| Crystal | Case | Functional | Remark | Area-normalised count of contacts from film oxygen to electrode iridium [per nm²] | Shortest O(film)–Ir(electrode) distance [angstrom] | Mean contact distance between the film's oxygen and the electrode's iridium atoms [angstrom] | Area-normalised count of contacts from film fluorine to electrode iridium [per nm²] | Shortest F(film)–Ir(electrode) distance [angstrom] | Mean contact distance between the film's fluorine and the electrode's iridium atoms [angstrom] |
|---|---|---|---|---|---|---|---|---|---|
| shorted metal-ferroelectric-metal structure of Pca2_1 Hf0.5Zr0.5O2(001) with O-terminated IrO2(100) as top and bottom electrodes | 8 cation planes thick, ordered alloy, rutile IrO2 strained to fit the film, abrupt single-domain model, polarization counted from cubic fluorite, with 1/2 O removed and 1/2 F added for each outermost cation at its top interface, polarized away from the top interface, at the interface that the polarization points away from | r²SCAN+rVV10 | not checked against measurements; the film reconstructed here | 3.8 | 1.99 | 2.00 | 3.8 | 1.99 | 2.04 |